Calculated properties

Task: estimate the GGA-PBEsol result for vacancy-compensated Mg-doped Pca2₁ ZrO<sub>2</sub>, Mg on 3.12% of cation sites and vacancies on 1.56% of O sites ((001) thin film, +1% epitaxial strain, one Zr<sub>31</sub>MgO<sub>63</sub> SQS supercell, lowest unconstrained path found for ferroelectric switching of 32 f.u.) (remark: not checked against measurements; the path passes a structure below both polar states; its saddle is one of uniform reversal).
Answer: switching barrier 25.5 meV per formula unit

Task: estimate the DFT-LDA result for wurtzite-structure ZnO with 4.17% of its cation sites occupied by Be (fully relaxed, one Zn<sub>46</sub>Be<sub>2</sub>O<sub>48</sub> SQS, lowest unconstrained polarization switching pathway found for 48 f.u.) (remark: not checked against measurements).
Answer: switching barrier 62.3 meV per formula unit

Q: What does HSE06 on r²SCAN+rVV10 geometries give for polar orthorhombic (Pca21) Hf0.5Zr0.5O2 with Sc on 6.25% of the cation sites and compensating vacancies on 1.56% of the O sites ((001) film at -1% biaxial strain, one quasi-random Hf15Zr15Sc2O63 cell, uniform polarization reversal through the tetragonal structure) (remark: not checked against measurements)?
A: The switching barrier is 45.6 meV per formula unit.

Q: What does r²SCAN give for wurtzite AlN with B on 8.33% of the cation sites and Lu on 8.33% of the cation sites (stress-free, one quasi-random Al40B4Lu4N48 cell, uniform polarization reversal through the layered hexagonal structure) (remark: not checked against measurements)?
A: The switching barrier is 269.0 meV per formula unit, the energy of the reversed state relative to the start, with the dopants left in place is -11.2 meV per formula unit and the spontaneous polarization (half the charge switched along c) is 132.3 μC/cm².